Computed values

Compound; Symmetry; System; Method; Remark; Result
decomposition of chemisorbed or physisorbed CNH to surface-bound CN and H on Al/Sc-terminated Al3Sc(111); -; -; harmonic transition-state theory on optB88-vdW//rev-vdW-DF2; the same calculation in rev-vdW-DF2 missed its lab check on barriers; "log10 of the forward rate constant in s⁻¹ at 200 °C 4.6; log10 of the forward rate constant in s⁻¹ at 300 °C 6.3; log10 of the forward rate constant in s⁻¹ at 400 °C 7.5"
substitutional Ru on Ti sites at the (131) twin boundary of C54-TiSi2; -; replacing Ti at 1.0 Å from the GB plane, one solute per 0.73 nm² of boundary, axes chosen so that a < b < c; r²SCAN; not checked against measurements; bulk-to-segregation-site energy difference for the solute, substitutional in bulk TiSi2 as reference (negative = exothermic segregation) -0.26 eV
c-elemental silicon; -; B(Si)-Fe(i) complex, charge 0, spin 3/2, about C3v symmetry, nucleus: Si with 4 Si at 2.35 to 2.36 Å, 4.62 Å from the atom with the most spin, mean of 3 alike; PBEsol on HSE06 geometries; the isotropic part lacks core polarization; "isotropic hyperfine interaction with the ²⁹Si nucleus -4.13 MHz; anisotropic part b of the silicon-29 hyperfine interaction (where A∥ = a + 2b) -0.76 MHz"
the gas-phase reaction Ir(allyl)(CO)3 → Ir(CO)3 + allyl; -; -; a collision-limit estimate on r²SCAN-D4//PBE0-D3(BJ); not checked against measurements; "log10 of an upper bound on the high-pressure rate constant in s⁻¹ at 200 °C -6.9; log10 of an upper bound on the high-pressure rate constant in s⁻¹ at 300 °C -2.2; log10 of an upper bound on the high-pressure rate constant in s⁻¹ at 400 °C 1.1"
low-density a-InGaZnO4 (ρ = 4.75 g/cm³); -; "O atom (bonded to 1 Ga and 2 Zn; 3.74 Å from the defect) at an O vacancy holding one H (charge +1; as H on metal; the missing O was bonded to 3 In; nearest metals In at 1.9 Å, In at 2.1 Å, In at 2.1 Å, Zn at 3.2 Å and Zn at 3.4 Å)"; LAK on r²SCAN geometries; "such values missed their lab check; a learned potential made the glass"; ¹⁷O C_Q 4.30 MHz
cation-codoped polar orthorhombic Hf0.5Zr0.5O2 containing Gd (12.5% of cation sites) and Nb (12.5% of cation sites); -; σ = 0, Hf12Zr12Gd4Nb4O64 SQS (one configuration), lowest path found for P reversal of 32 f.u., no constraint on the path; r²SCAN+rVV10; 4f levels left out; "transition-state volume per cation 34.46 Å³; calculated energy band gap (at the transition state) 3.7 eV"
gas-phase dissociation Ge(tBu)Cl3 → GeCl3 + tBu; -; -; r²SCAN-D4//ωB97X-D3(BJ); not checked against measurements; dissociation energy at 0 K 2.77 eV
Mo (molybdenum); No. 229; unsupported nanowire of diameter 0.75 nm with its axis along [100], made, 9 atoms/cell; PBEsol on rescaled r²SCAN geometries; functionals differ widely on its moments; g(E_F), electronic density of states per atom at the Fermi level 1.45 states/(eV atom)
amorphous Ga-Zn oxide (Ga:Zn = 2:1); -; "O atom (bonded to 2 Ga and 1 Zn; 2.60 Å from the defect) at an O vacancy holding one H (charge -1; as H on metal; the missing O was bonded to 3 Ga; nearest metals Ga at 1.9 Å, Ga at 1.9 Å, Ga at 2.3 Å, Zn at 3.2 Å and Ga at 3.3 Å)"; r²SCAN; "such values missed their lab check; a learned potential made the glass; metals trap two of the electrons, and in HSE06 such forms are almost never as stable as charge +1"; "¹⁷O C_Q 5.21 MHz; asymmetry parameter η of the electric field gradient tensor 0.81"
aqueous C4H8NO4⁺; -; "singlet, protonated at amine N and carboxyl O ×2; ligand, in any protonation state: L-aspartate"; ωB97M-V/SMD//B3LYP-D4 with no outer waters; -; "partial charge on the most negative donor atom from intrinsic atomic orbital analysis -0.59 e; net atomic charge of the most positive H from IAO population analysis 0.442 e"
perovskite BaTiO3 with 2 Zr for Ti in 8 formula units; -; one quasi-random cell, stress-free, space group Cm; r²SCAN+rVV10; not checked against measurements; "⟨Ba–X⟩ bond length 2.867 Å; minimum first-shell bond length R_min of Ba 2.766 Å; effective coordination number (ECoN) of Ba 11.8; largest barium shift from the ideal position 0.14 Å; ⟨Zr–X⟩ bond length 2.085 Å; minimum first-shell bond length R_min of Zr 2.045 Å"
HF-induced splitting of Si(OSiH3)(OH)2-OH (SiO2 model cluster) at its Si–O bond under aqueous conditions; -; 1 M etchant, 3 more waters treated explicitly, associative channel, distinct from the lowest-lying path found; PBE0-D3(BJ)/SMD//B3LYP-D4; this method missed its lab check; overall free-energy barrier ΔG‡ (25 °C, largest climb from the reactants or any earlier minimum) 66.2 kJ mol⁻¹
Al(CH3)2ClI* → Al(CH3)2I* + Cl* on the Al-terminated Al3Ti(110) surface; -; -; harmonic transition-state theory on optB88-vdW//rev-vdW-DF2; "the same calculation in rev-vdW-DF2 missed its lab check on barriers; a lower path, on which other bonds change too, may exist"; "log10 of the forward rate constant in s⁻¹ at 200 °C 5.1; log10 of the forward rate constant in s⁻¹ at 300 °C 6.5; log10 of the forward rate constant in s⁻¹ at 400 °C 7.5"
substrate-free ZrO2 film 8 cation layers thick, cut parallel to the (011) plane of the non-polar Pbcn crystal; -; indexing cell 5.0 Å × 5.6 Å × 5.2 Å, H2O uptake of 2 per 38 Å² per side; r²SCAN+rVV10; "not checked against measurements; the Pbcn crystal isn't quite a minimum; it may have no barrier to the lower form; only metastable"; "average bond length in cation layer 1 from the surface (averaged over both surfaces) 2.108 Å; average bond length in cation layer 2 from the surface (averaged over both surfaces) 2.129 Å; average bond length in cation layer 3 from the surface (averaged over both surfaces) 2.093 Å; average bond length in cation layer 4 from the surface (averaged over both surfaces) 2.099 Å"
gas-phase dissociative ionization e⁻ + CF3CF=CH2 → CF3⁺ + CH2=CF + 2 e⁻; -; parent molecule: 2,3,3,3-tetrafluoropropene; ωB97M-V//ωB97X-D3(BJ); -; thermodynamic energy threshold E_thr at 0 K 13.57 eV
bare Ru(0001) surface; -; "reaction triazole → C2H2N3* + H* (by C-H scission; triazole = 1,2,4-triazole), A = 1.01 nm² per cell"; r²SCAN+rVV10; -; "atoms-in-molecules (AIM) charge of the reacting Ru atom at the transition state -0.04 e; atoms-in-molecules (AIM) charge of the reacting C atom at the transition state 0.91 e; atoms-in-molecules (AIM) charge of the reacting H atom at the transition state 0.11 e"
gaseous CuCl(vtms); -; name: chloro(vinyltrimethylsilane)copper; binary-encounter-Bethe (BEB) theory on Hartree-Fock orbitals with an ωB97M-V threshold; "not checked against measurements; its ionization threshold is unsure; Hartree-Fock's electronic state may differ from DFT's"; "total ionisation cross section σ_ion for 10 eV electrons 0.221 Å²; total ionisation cross section σ_ion for 12 eV electrons 0.915 Å²; total ionisation cross section σ_ion for 15 eV electrons 2.67 Å²; total ionisation cross section σ_ion for 20 eV electrons 6.99 Å²; total ionisation cross section σ_ion for 30 eV electrons 13.6 Å²; total ionisation cross section σ_ion for 50 eV electrons 19.6 Å²"
wurtzite gallium mononitride; -; As(N) defect, charge-state-specific ground-state geometry; r²SCAN; not checked against measurements; "relaxation volume of the defect with charge 0 17.3 Å³; strain derivative of the formation energy in charge state 0 under tensile biaxial strain in the (001) plane -314 meV/%; slope of defect formation energy vs. axial tensile strain, uniaxial stress in the [100] direction, q = 0 -106 meV/%"
YCoAl2; No. 63; r²SCAN geometry, a < c < b setting; r²SCAN; -; "product of bulk resistivity and electron mean free path for current along a, with constant mean free path 10.6 ×10⁻¹⁶ Ω m²; ρλ along the b axis at constant λ 19.8 ×10⁻¹⁶ Ω m²; product of bulk resistivity and electron mean free path for current along c, with constant mean free path 12.8 ×10⁻¹⁶ Ω m²; ρλ (constant λ, from direction-averaged σ) 13.4 ×10⁻¹⁶ Ω m²"
pristine W(110); -; "surface W atom (bonded to 10 W, and to O of the adsorbate; 0.1 Å above the adsorbate-free surface's top heavy atom; one of 3 alike) beside intact adsorbed EtCOOH, adsorbate coverage of 0.88 per nm²"; r²SCAN on r²SCAN+rVV10 geometries; -; "atoms-in-molecules (AIM) charge on W in the ground state 0.25 e; Bader atomic charge q(W) in the core-hole final state, hole charge counted -0.31 e; initial-state W 4f7/2 CLS range over like atoms (max − min) 0.06 eV"
slab model of the antipolar orthorhombic Pbca HfO2 (001) surface (free-standing, 6 cation layers); -; planes indexed in a 10.0 × 5.2 × 5.0 Å lattice, strained by -3% along both in-plane axes, bare surfaces; r²SCAN on r²SCAN+rVV10 geometries; not checked against measurements; "specific surface energy (mean of both faces, relative to the equally strained crystal) 2.0 J m⁻²; total energy minus that of the strain-free bulk P21/c structure 660.1 meV per cation; bulk energy difference ΔE (equally strained parent crystal minus unstrained monoclinic P21/c) 158.0 meV per cation; absolute value of the vacuum-level discontinuity across the film 0.00 eV"
Cu(111) with adsorbed SiI3CH3; -; -; rev-vdW-DF2; -; "change in zero-point energy upon adsorption -0.01 eV; net charge of the adsorbed species by Bader analysis 0.04 e; work function shift on adsorption at 1 adsorbate per 0.9 nm² -1.51 eV; harmonic ν_max of the adsorbate 3035 cm^-1"
the (10-15) twin boundary in WC-type MoP; -; -; r²SCAN; "not checked against measurements; a lower structure may exist"; work of separation W_sep to relaxed, clean crystal surfaces 3.95 J m⁻²
amorphous InGaO_x (In/Ga = 1/2); -; "O atom (bonded to 1 In and 2 Ga; 3.96 Å from the defect) at interstitial H (charge -1; as a hydroxyl; nearest metals Ga at 2.3 Å, Ga at 2.5 Å, In at 2.7 Å, Ga at 2.9 Å and In at 3.1 Å)"; r²SCAN; "such values missed their lab check; a learned potential made the glass; metals trap two of the electrons, and in HSE06 such forms are almost never as stable as charge +1"; "¹⁷O C_Q 5.58 MHz; asymmetry parameter η of the electric field gradient tensor 0.59"